First-principles data

Q: What does r²SCAN+rVV10 give for triclinic C3H10N10O [P-1]?
A: The second-order elastic constant C45 is -0.5 GPa, the second-order elastic constant C46 is -3.1 GPa and the second-order elastic constant C56 is -1.8 GPa.

Task: estimate the r²SCAN result for Lu2Pt [Pnma].
Answer: density of states at the Fermi energy including spin-orbit interaction 0.82 per eV per atom and E_coh with spin-orbit coupling 5.55 eV/atom

Q: What does r²SCAN give for Mo3Rh2Pt2 [P-1]?
A: The C_abs/V of a small sphere in water (400–700 nm) is 7.5 μm²/μm³ and the C_abs/V of a small sphere in water (700–1350 nm) is 2.6 μm²/μm³.

Task: estimate the r²SCAN+rVV10 shifted to the HSE06 gap result for triclinic C12H16Cl2N2O [P-1].
Answer: n∞ 1.75, electronic part of the relative permittivity (εel) 3.06, n at 589 nm 1.80, birefringence in the long-wavelength limit 0.217, birefringence at 589 nm 0.238 and Abbe no. 21